Simulation summary

According to B2GP-PLYP-D3(BJ)//ωB97X-D3(BJ), gaseous ZrCp(NMe2)2⁻ (singlet, anion of: (cyclopentadienyl)bis(dimethylamido)zirconium) (remark: a ground state's spin is unsure; more diffuse functions might bind the anion more; the ion is at best metastable) has a relative electronic energy of the triplet (singlet = 0) of 0.27 eV.
At the HSE06 on r2SCAN geometries level, an O atom (bonded to 2 Ga and 1 Zn at 1.84 to 2.01 Å) in amorphous phase of In-Ga-Zn-O with 1:3:6 cation stoichiometry (sample 1, generated by quenching, no defect introduced) (remark: such values missed their lab check; a learned potential made the glass) shows a ¹⁷O QCC (C_Q) of 5.26 MHz.
According to DD-PBE0 on HSE06 geometries, a fluorine interstitial in indium gallium zinc oxide in P2/m (Ga and Zn ordered in rows, charge 0, spin 1/2, about Cs symmetry, nucleus: Ga with 5 O at 1.90 to 2.00 Å, 2.0 Å from the atom with the most spin) (remark: the isotropic part lacks core polarization) has a Fermi contact term for ⁶⁹Ga of -117 MHz and a ⁶⁹Ga anisotropic hyperfine parameter b (A∥ = a + 2b) of -2.83 MHz.
According to transition-state theory on r2SCAN+rVV10, the etch step *Al + *OH + HF(g) → *Al-F + H2O(g) (HF turning OH into H2O) on AlN(10-10) surface with one OH on every surface Al atom and one H on every surface N atom (periodic slab with a lateral area of 0.93 nm²) (remark: not checked against measurements; the surface is metastable, as it has a lower form) has a log₁₀[r(1 Torr, 600 °C)/s⁻¹] for reaction from the gas phase (r per free site) of 4.7, a log₁₀[k(25 °C)/s⁻¹] for reaction from the adsorbed complex of 7.8, a log₁₀[k(250 °C)/s⁻¹] for reaction from the adsorbed complex of 9.7 and a log₁₀[k(600 °C)/s⁻¹] for reaction from the adsorbed complex of 10.7.
According to PBEsol + Boltzmann transport with a constant mean free path, intermetallic NaBi in P4/mmm (cell and coordinates from the r²SCAN meta-GGA) (remark: the same calculation in r2SCAN missed its lab check; without dispersion, so weakly bound layers or chains may lie too far apart; the lattice has imaginary phonons at 295 K in one or more functionals; a component's sign depends on the scattering that is assumed; so anisotropic that a polycrystal's value can lie far from the mean) has a normal Hall coefficient at 295 K (low field along a, negative for n-type conduction) of 2.55 ×10⁻¹⁰ m³/C, a low-field ordinary Hall coefficient R_H at 295 K for B ∥ c of 0.051 ×10⁻¹⁰ m³/C and an ordinary Hall effect (OHE) coefficient averaged over orientations at 295 K (weak field, negative for electrons) of 1.72 ×10⁻¹⁰ m³/C.
At the r2SCAN+rVV10 level, a top Zn atom (originally bonded to 4 F and 1 O) carrying 1 SCH3 (the surface has 1 F fewer) on (10-10) surface of fluorinated wurtzite-type ZnO, 11.9 F atoms/nm² (lateral cell area of 1.34 nm²) (remark: the surface is metastable, as it has a lower form) shows a Bader net atomic charge (NAC) of Zn of 1.27 e, a total Bader charge of the ligands of -0.32 e, an outward displacement Δz of the zinc atom of 0.08 angstrom, a shortest Zn–surface bond length of 1.97 angstrom and a number of remaining Zn–surface bonds of 3.
At the DFT-r2SCAN level, interstitial H in NbAl3 in I4/mmm (most stable site, H next to 1 Nb and 4 Al, H taken from H2 gas) (remark: not checked against measurements) shows a dissolution energy neglecting zero-point vibrations of 0.49 eV and an E_sol (with ZPE) of 0.53 eV.
At the r2SCAN+rVV10 level, phosphorus-site silicon in indium monophosphide shows an unpaired-electron count n_unp at a net charge of 0 of 1, an unpaired-electron count n_unp at a net charge of -1 of 0.0 and a Si local moment for q = 0 (PAW sphere) of 0.08 μ_B.